Compound	Symmetry	Case	Theory	Remark	Result
fluorinated anatase TiO2(001), with 4.7 terminal F per nm²	-	etch step HF(g) → F (on 1 Ti) + H (on 1 O) (HF splitting its H-F bond, starting over Ti and O), 1.28 nm² slab cell	r2SCAN+rVV10	not checked against measurements	adsorption energy before reaction (negative if bound) -0.36 eV; reaction energy (from the separated reactants to the product) -0.92 eV
Si–N bond cleavage by aqueous OH⁻ in the silicon nitride cluster model Si(NH2)2F-N(SiH3)2	-	explicit solvation by 3 further H2O, 1 mol dm⁻³ etchant, by an associative mechanism	PBE0-D3(BJ)/SMD//B3LYP-D4	this method missed its lab check	Gibbs energy of the reactant complex relative to the separated reactants (25 °C) 31.8 kJ/mol; Gibbs energy of the first transition state relative to the separated reactants (Si-O forms and H transfer, 25 °C) 53.9 kJ/mol; Gibbs energy of the intermediate relative to the separated reactants (adduct, 25 °C) -2.8 kJ/mol; Gibbs energy of the second transition state relative to the separated reactants (Si-N breaks, 25 °C) 43.1 kJ/mol; Gibbs energy of the product complex relative to the separated reactants (25 °C) -30.3 kJ/mol
α-cristobalite SiO2 (101) with a trimethylsiloxy grafting density of 2.4 nm⁻² and a surface OH density of 2.4 nm⁻²	-	O atom (in CO2; bonded to C) of reacted CO2 (turned into C2H3O2 (with CH3 from the slab, on Si)), adsorbed at a surface density of 0.61 × 10¹⁴ per cm²	r2SCAN ΔSCF on r2SCAN+rVV10 geometries	its lab check passed, but had no case like this; one of several forms of this termination; other products may be lower	core-level O 1s binding energy (from the vacuum level of the adsorbate-free surface, calibrated to one measured line) 537.09 eV; core-level O 1s binding-energy shift (relative to the substrate's own line) -0.18 eV; initial-state part of the O 1s shift (relative to the substrate's own line) -0.21 eV; final-state (screening) part of the O 1s shift (relative to the substrate's own line) 0.03 eV
gas-phase ion-pair formation e⁻ + RhCp(CO)(CNMe) → RhCp(CNMe)⁻ + CO⁺ + e⁻	-	CNMe: methyl isocyanide	PBE0-D3(BJ)//ωB97X-D3(BJ)	not checked against measurements	thermochemical threshold energy at 0 K 15.35 eV
HfO2 (polar orthorhombic, No. 29) doped with Sc on 3.12% of cation sites and F on 1.56% of anion sites	-	zero external stress, single Hf31ScO63F SQS cell, concerted ferroelectric switching via tetragonal geometry	DFT-PBEsol	the same calculation in r2SCAN+rVV10 missed its lab check; real films switch at far lower fields	intrinsic coercive field from the path's steepest slope (forward) 18.6 MV/cm; intrinsic coercive field from the path's steepest slope (backward) 17.6 MV/cm
Si substituting for Mo at the coincidence interface of tetragonal MoSi2(110) with Ta-terminated WC-type TaN(0001)	-	one antisite atom per 0.71 nm², matched at 4:9 surface cells, rotated by 0.1°, TaN strained by 2.8% and 2.5%	DFT-PBEsol	the same calculation in r2SCAN missed its lab check; an idealized interface, with no sites tried inside the TaN; the conductor would break within itself first	Rice-Wang change in the work of separation per antisite atom (negative if embrittling) (antisite atom on the MoSi2 fracture surface) -0.51 eV
silylation channel of the gas-phase MoOF4 + SiH4 reaction leading to MoO(SiH3)F3 + HF	-	-	PBE0-D3(BJ)//ωB97X-D3(BJ)	not checked against measurements	reaction enthalpy at 298 K 84.6 kJ/mol
IrAl	Pm-3m, No. 221	substitutional H (H_Ir) in the off-centre configuration	r2SCAN + defect scattering theory	not checked against measurements; spin-orbit coupling would change it	residual resistivity in the dilute limit 8.27 μΩ cm per at.%
Re substituting for Ta in amorphous Ta2N	-	mean value over the sites sampled	DFT-r2SCAN	a learned potential made the glass	Bader charge of Re 0.11 e; Bader volume of Re 17.3 Å³; magnetic moment of Re 0.0 μB; distance from Re to its nearest atom 2.06 Å
In-Ga-Zn oxide (amorphous, 4:2:3 metal atomic ratio)	-	O atom (bonded to 2 In and 2 Zn; 2.54 Å from the defect) at an O vacancy holding one H (charge -1; as H on metal; the missing O was bonded to 1 In, 1 Ga and 1 Zn; nearest metals Ga at 1.4 Å, In at 1.8 Å, Zn at 2.2 Å, In at 3.2 Å and Zn at 3.3 Å)	DFT-r2SCAN	such values missed their lab check; a learned potential made the glass; it may ionize in a larger cell; metals trap two of the electrons, and in HSE06 such forms are almost never as stable as charge +1	quadrupole coupling C_Q of ¹⁷O 2.54 MHz; field-gradient asymmetry η 0.33
atomic hydrogen adsorbed on rhodium (111) with CH3C preadsorbed at 6.0 per nm²	-	slab cell with a surface area of 1.01 nm²	r2SCAN+rVV10//rev-vdW-DF2	the same calculation in rev-vdW-DF2 missed its lab check on clean surfaces; the slab's lower magnetic state isn't used	formation energy (against H2(g)) -0.64 eV; change in adsorption energy from the clean surface (positive if weaker) -0.01 eV
free-standing (110) slab of polar orthorhombic (Pca21) ZrO2 with 8 cation layers	-	polar c axis, coverage of 3 HCl per 37 Å² on each face	one-shot HSE06 on r2SCAN+rVV10 orbitals and geometries	not checked against measurements; sensitive to the arrangement of H; the k-mesh can miss a band edge	electron affinity (from the bulk band edge, mean of both faces) 3.80 eV